DFT results

Q: What does transition-state theory on rev-vdW-DF2//r2SCAN+rVV10 (no better than guessing on published processes) give for the initial uptake of (benzene)(1,3-cyclohexadiene)ruthenium with no inhibitor on clean Co(0001) compared with amorphous SiO2 with an OH density of 4.1 nm⁻² (at 10 Pa precursor) (remark: this method missed its lab check on sticking probabilities; first steps on ideal surfaces, not a film's selectivity; one patch of a glass that a learned potential made; the limits are for a further step that takes 1 s or no time; the slab has a lower form; this approach missed its lab check on selectivity; uptake on Co(0001) may be too high; uptake on SiO2 may be too low)?
A: The lower limit of the common logarithm of the Co(0001)-to-SiO2 uptake-rate ratio at 150 °C is 2.7, the lower limit of the common logarithm of the Co(0001)-to-SiO2 uptake-rate ratio at 250 °C is 3.2, the lower limit of the common logarithm of the Co(0001)-to-SiO2 uptake-rate ratio at 350 °C is 3.6, the upper end of the range of log10(rate on Co(0001) / rate on SiO2) for uptake at 150 °C is 6.0, the upper end of the range of log10(rate on Co(0001) / rate on SiO2) for uptake at 250 °C is 8.6 and the upper end of the range of log10(rate on Co(0001) / rate on SiO2) for uptake at 350 °C is 10.3.